We ran PBE on a two-dimensional structure of As2Se3 and found that its ionization energy is 5.46 eV. When the (010) surface of Ta2O5 (space group Pmmn) (19.7 Å film) is calculated with r2SCAN, the ionization energy is 5.89 eV.